UIr3B2 in P6/mmm was studied in LDA, where its D(E) averaged from about 0.2 eV below to about 0.2 eV above EF equals 1.340 states/eV per atom, its degree of spin polarisation around EF equals 66.92 % and its max. atomic spin moment ms equals 1.702 Bohr magnetons. LiAg2TlSe2 in P-3m1 was studied in LDA, where its formation enthalpy equals -0.35 eV atom⁻¹. Ti2NiSi2 in P4/mbm was studied in PBEsol, where its D(E) averaged from about 0.2 eV below to about 0.2 eV above EF equals 0.583 states/eV per atom, its Voigt–Reuss–Hill shear modulus equals 109.2 GPa, its Young's modulus E in the Hill approximation equals 270.4 GPa, its single-crystal elastic constant C11 equals 298.4 GPa, its single-crystal elastic constant C12 equals 104.4 GPa and its single-crystal elastic constant C13 equals 123.4 GPa. Cd5Hg3S8 in P3m1 (ε_biax = -0.8% in the (11-20) plane) was studied in r2SCAN, where its εzz (z normal to the (11-20) plane) equals 0.947 %. Within r²SCAN+SOC, Ru4FeAl3 in P4/mmm is found to have a calculated energy band gap of 0.00 eV. Pb3STeSe in C2/m (+2.4% biaxial strain in the (100) plane, other dimensions held) was studied in HSE06, where its effective mass of electrons equals 0.17 m0. LaCuGe in P-6m2 (-0.75% biaxial strain in the (0001) plane) was studied in PBEsol, where its average volume per atom equals 21.1 Å³/atom. Within GW (G₀W₀@r²SCAN), Al4Se4TeS in Pmm2 (+3% biaxial strain in the (100) plane) is found to have a calculated smallest direct gap of 3.825 eV.